At the DFT-r2SCAN level, AlAu [#8] shows a ⟨dNN⟩ (Au site, 12-fold coordination) of 2.894 Å.
At the DFT-HSE06 level, MgTi2Mo [#123] shows an elastic tensor component C13 of 66.07 GPa, an elastic tensor component C33 of 102.5 GPa, an elastic tensor component C44 of 7.44 GPa, a VRH Poisson's ratio of 0.391, a longitudinal sound speed in the polycrystalline material of 5.105 km s⁻¹ and a polycrystalline transverse sound velocity of 2.157 km s⁻¹.
At the PBEsol+DMFT level, CuSiSO2 [#26] shows a highest long-lived on-site d-electron moment in the paramagnetic (PM) phase of 0.049 μB, a largest equal-time local magnetic moment of any d shell of 0.386 μB and a quasiparticle mass renormalisation of 1.022.
According to PBEsol+SOC, LaCeIr2Ga6 [#38] (-1% biaxial strain parallel to (001)) has a calculated band gap of 0.00 eV.
According to DFT-r2SCAN, cubic BaNbO3 has a formation enthalpy of -3.12 eV per atom.
At the r²SCAN+D3(BJ) level, In4Se3S [R3m] shows an average volume per atom of 28.7 Å³/atom.
According to AM05, CuPt-type GaSb0.5As0.5 (1/1 superlattice) has a calculated band gap of 0.00 eV. In experiments on GaSb0.5As0.5 (alloy, F-43m), the band gap is 0.81 eV.
According to DFT-PBEsol, TiGe2O6 [#162] has a harmonic mean of the directional hole effective masses of 1.026 m₀, a Hill shear modulus of 138.2 GPa, a Young's modulus (Voigt–Reuss–Hill average) of 346.6 GPa, an elastic tensor component C11 of 431.4 GPa and an elastic tensor component C12 of 170.1 GPa.
According to vdW-DF-cx, IrPtSi2 [#31] (remark: doubtful: it includes the strain energy of another functional's geometry) has a formation enthalpy of -0.71 eV per atom.
At the DFT-r2SCAN level, WNi2Al [#194] shows an electronic density of states near the Fermi level (within about 0.2 eV) of 0.686 states/eV per atom.
According to DFT-HSE06, ordered In0.6Ga0.4P0.8Sb0.2 [#8] (shear strain of +0.75% between the [100] and [010] directions) has a mean distance to the closest neighbouring atom of 2.452 Å, a minimum distance from Sb to its nearest neighbors of 2.612 Å and a distance from antimony to the furthest atom in its first coordination sphere of 2.800 Å.
At the DFT-PBEsol level, ordered BeZn1.5Cd0.5Se2Te [#1] shows an average volume per atom of 22.9 Å³/atom.
At the DFT-r2SCAN level, GaAsO4 [C2221] shows a formation enthalpy of -1.64 eV per atom. In experiments on GaAsO4 (P3121), the formation enthalpy is -240.6 kcal/mol (298 K).
According to BEEF-vdW, strontium carbonate (SrCO3) [#160] has a compression modulus of 47 GPa. When SrCO3 (strontianite (aragonite type), Pnma) is measured, the bulk modulus is 59 GPa (single crystal, 298 K, adiabatic, from single-crystal stiffnesses, Brillouin spectroscopy).
At the DFT-PBEsol level, IrRhCdGa [#216] shows an electronic density of states near the Fermi level (within about 0.2 eV) of 0.311 states/eV per atom and a Fermi-surface average of vF of 7.314 10⁵ m/s.
At the DFT-PBEsol level, Au7Cu [#225] shows a minimum optical phonon frequency ω_min at the Γ point (imaginary modes negative) of 40.32 1/cm, an electron-phonon mass enhancement parameter λ of 0.201 and an electron mean free path (EMFP) at room temperature of 27.10 nm.
At the DFT-r2SCAN level, L12 AuPd3 [#221] shows a calculated density of 13.79 g/cm³, a mean distance to the closest neighbouring atom of 2.801 Å, a length of lattice vector a of 3.961 Å and a ⟨dNN⟩ (Pd site, 12-fold coordination) of 2.801 Å.
At the DFT (LDA) level, Pb3FeNb2O9 [P-3m1] shows a total magnetic moment per atom of 0.00 μB per atom.
According to r²SCAN+SOC, RuAgZnSn [#216] has a formation enthalpy of 0.13 eV per atom.
According to DFT-r2SCAN, CdGaAlSTe3 [P1] has an average volume per atom of 30.5 Å³/atom.
At the RS-DDH level, BeNaAgSiSe4 [I-4] (-1.6% uniaxial strain along [110]) shows a calculated band gap of 2.80 eV.
According to DFT-r2SCAN, ordered Ga0.25Al0.75As0.25Sb0.75 [#160] ([1-100] axis strained uniaxially by -3%) has a minimum optical phonon frequency ω_min at the Γ point (imaginary modes negative) of 41.98 1/cm.
At the DFT-r2SCAN level, MgAlGaO4 [Imma] shows a formation enthalpy of -2.82 eV per atom.
At the rMGGAC level, Sb2Se2Te [#160] (uniaxially strained by +2.4% along [1-100], zero transverse strain) shows a calculated band gap of 0.66 eV.